Q: What does r2SCAN+rVV10 give for the (20-1) surface of Tl2Cu2Hf3Se8 (C2/m) (ending in Tl over Se)?
A: The outer atoms move out from slab middle (Tl) is -0.33 Å.

Task: estimate the r2SCAN+rVV10 result for a (0001)-oriented surface of In4MnMgSe8 (R3m, No. 160) (top layer 2.5 Se (out of 4 Se), then 3 In).
Answer: work function 4.70 eV